FePdNi₂B₂ (Fmm2, orthorhombic) was studied in DFT-HSE06 (remark: not the ground state), where its mean atomic volume equals 9.8 Å3/atom.
HfSi (Fm-3m, cubic) was studied in DFT-r2SCAN, where its bulk modulus equals 125 GPa.